Computed values

When Li2SrRh2 in I4/mmm, No. 139 is calculated with r2SCAN, the magnetic moment is 0.22 μB/atom.
When Na5V3O8 in F222, No. 22 is calculated with r2SCAN, the magnetic moment is 0.25 μB/atom.
When LaCuS2 in P2_1/c, No. 14 is calculated with an optimally tuned hybrid with spin-orbit coupling, the theoretical E_gap is 2.43 eV.
When Lu2Cd in P6_3/mmc, No. 194 is calculated with r2SCAN, the magnetic moment is 0.00 μB/atom.
We ran r2SCAN+rVV10 on CsNaSe in P4/nmm, No. 129 and found that its density is 3.97 g cm⁻³, its formation energy with respect to competing phases is -53 meV per atom and its E_coh per atom is 2.88 eV atom⁻¹.
When niobium dinitride in P2_1/c, No. 14 is calculated with r2SCAN, the heat of formation is -0.73 eV atom⁻¹.
When Mo2GaC MAX phase in P6_3/mmc, No. 194 (compare: mixture) is calculated with PBE, the volume per atom (PBE) is 13.43 Å³/atom and the ΔE_f (PBE) is -0.130 eV atom⁻¹.
We ran HSE06 on LiTlHgSe2 in I-4m2, No. 119 and found that its theoretical E_gap is 1.63 eV.
When Li2Au4S3 in I-42m, No. 121 is calculated with HSE06, the theoretical direct gap E_g^dir is 2.20 eV.
When RaBaFe4O8 in P-4 is calculated with r2SCAN+U, the V/N is 17.7 Å³/atom.
When TiVS2 in P-3m1 is calculated with r2SCAN, the V/N is 15.5 Å³/atom.
We ran HSE06 on Ba4TiSnO8 in Cmmm, No. 65 and found that its theoretical direct gap E_g^dir is 4.81 eV.